First-principles data

| Formula | Space group | Case | Method | Average distance from the Sr site to its first coordination shell [angstrom] |
|---|---|---|---|---|
| Sr9Te2Se | C2/m | - | r²SCAN | 4.046 |
| strontium oxide (SrO) | P63mc | keeping the BaO lattice | r²SCAN | 2.626 |
| WScSr2S3O3 | Cm | - | r²SCAN | 2.815 |